DFT results

Ga₂Ni₂N [P4/mmm], fixed Ni₂Fe₂N cell; DFT (PBEsol); electronic DOS in a window of about ±0.2 eV centered on the Fermi energy: 0.304 states/eV per atom; highest spin magnetic moment among all atomic sites: 0.000 μB
Zr₂Te₃ [R-3], +1.5% [0001] uniaxial strain; DFT (PBEsol); electronic DOS in a window of about ±0.2 eV centered on the Fermi energy: 0.476 states/eV per atom; strain energy: 0.958 meV/atom; applied uniaxial stress (σ > 0 for tension): 0.901 GPa
Pd [Fm-3m], -1% biaxial strain in the (001) plane; DFT-LDA; electronic DOS in a window of about ±0.2 eV centered on the Fermi energy: 2.037 states/eV per atom; average electron speed at the Fermi level: 3.094 10⁵ m/s; strain energy: 1.391 meV/atom; half-trace of the in-plane stress tensor (compression negative): -1.793 GPa
AlGa₃N₃Sb [P3m1]; DFT (r2SCAN); electronic DOS in a window of about ±0.2 eV centered on the Fermi energy: 0.137 states/eV per atom
NiPtGeSi [P2₁/m], +1.5% [010] uniaxial strain; revTPSS; electronic DOS in a window of about ±0.2 eV centered on the Fermi energy: 0.367 states/eV per atom
ScFeLa₂O₆ [P4/mmm]; DFT (PBEsol); electronic DOS in a window of about ±0.2 eV centered on the Fermi energy: 0.394 states/eV per atom; degree of spin polarisation around E_F: -77.37 %
NiPt₃Fe₂ [P2/m], sheared by +1.5% between the [001] and [010] axes; DFT (PBEsol); electronic DOS in a window of about ±0.2 eV centered on the Fermi energy: 0.969 states/eV per atom; degree of spin polarisation around E_F: -54.57 %; highest spin magnetic moment among all atomic sites: 3.031 μB
ordered In₀.₇₅Ga₀.₂₅P [Pmmm]; WC+SOC; electronic DOS in a window of about ±0.2 eV centered on the Fermi energy: 0.360 states/eV per atom
Hf₃N₂ [R3m], +0.75% biaxial strain parallel to (0001); DFT (PBEsol); electronic DOS in a window of about ±0.2 eV centered on the Fermi energy: 0.620 states/eV per atom; strain energy: 1.948 meV/atom; half-trace of the in-plane stress tensor (compression negative): 2.842 GPa
WIrO₅ [Amm2]; DFT (r2SCAN); electronic DOS in a window of about ±0.2 eV centered on the Fermi energy: 0.236 states/eV per atom; highest spin magnetic moment among all atomic sites: 0.000 μB
K [Im-3m]; DFT-LDA; electronic DOS in a window of about ±0.2 eV centered on the Fermi energy: 0.715 states/eV per atom; average electron speed at the Fermi level: 8.302 10⁵ m/s
MoTiBa₂O₆ [P4/mmm]; DFT (PBEsol); electronic DOS in a window of about ±0.2 eV centered on the Fermi energy: 0.255 states/eV per atom
ordered Hf₀.₂₅Ti₀.₇₅Si [Pmmm]; DFT (PBE); electronic DOS in a window of about ±0.2 eV centered on the Fermi energy: 0.553 states/eV per atom
Au₂MnLa [P4/mmm], +2% biaxial strain parallel to (001); DFT (PBEsol); electronic DOS in a window of about ±0.2 eV centered on the Fermi energy: 0.714 states/eV per atom; average electron speed at the Fermi level: 4.109 10⁵ m/s; degree of spin polarisation around E_F: -33.90 %; highest spin magnetic moment among all atomic sites: 3.946 μB; strain energy: 4.974 meV/atom; half-trace of the in-plane stress tensor (compression negative): 1.691 GPa
Mo3Mn3Pt2 [P-6m2], +2.4% uniaxial strain along [1-100]; DFT (PBEsol); electronic DOS in a window of about ±0.2 eV centered on the Fermi energy: 0.968 states/eV per atom; strain energy: 6.770 meV/atom; applied uniaxial stress (σ > 0 for tension): 6.515 GPa
TaNbSiGe [Pmmm]; DFT (PBE); electronic DOS in a window of about ±0.2 eV centered on the Fermi energy: 0.477 states/eV per atom; average electron speed at the Fermi level: 7.108 10⁵ m/s